First-principles data

Sn2AuNi2 (P3m1, No. 156), at 9 GPa; MACE-MPA-0 (machine-learned potential) (remark: without LO-TO splitting); highest zone-center phonon 252 cm⁻¹
Mo2SSe2Te (R3m), +1.2% biaxial strain in the (0001) plane; MACE-MPA-0+D3(BJ) (machine-learned potential) (remark: without LO-TO splitting); highest zone-center phonon 396 cm⁻¹
strontium hexafluorozirconate (Fm-3m, No. 225); PET-MAD-S 1.6 (machine-learned potential) (remark: without LO-TO splitting); highest zone-center phonon 614 cm⁻¹
YCaC4 (Cmmm, No. 65); PET-OMat-S (machine-learned potential) (remark: without LO-TO splitting); highest zone-center phonon 1767 cm⁻¹
ordered Mg0.5Zn0.5S0.5Se0.5 (P-4m2, No. 115), +3% equibiaxial strain in (001), other strain components zero; r2SCAN meta-GGA (remark: without LO-TO splitting); highest zone-center phonon 356 cm⁻¹
ordered Ta0.5Nb0.5W0.5Mo0.5 (F-43m, No. 216); PET-OMat-S (machine-learned potential) (remark: without LO-TO splitting); highest zone-center phonon 235 cm⁻¹
Mg3HgS4 (Cmmm), +5.4% shear strain between [100] and [010]; DFT (PBEsol) (remark: without LO-TO splitting); highest zone-center phonon 320 cm⁻¹
Ni2SrAs2 (I4/mmm, No. 139), biaxial ε_∥ = +3%, (100) plane; optB88-vdW (remark: without LO-TO splitting); highest zone-center phonon 219 cm⁻¹
ordered Mg3In0.5Al0.5 (P4/mmm, No. 123); PET-MAD-S 1.6 (machine-learned potential) (remark: without LO-TO splitting); highest zone-center phonon 264 cm⁻¹
Zn2CdTe3 (P3m1, No. 156); r2SCAN meta-GGA (remark: without LO-TO splitting); highest zone-center phonon 185 cm⁻¹
Al3InN3P (P3m1, No. 156); SevenNet-l3i5 (machine-learned potential) (remark: without LO-TO splitting); highest zone-center phonon 698 cm⁻¹
RbGdO2 (R-3m, No. 166); DFT (PBEsol) (remark: without LO-TO splitting); highest zone-center phonon 482 cm⁻¹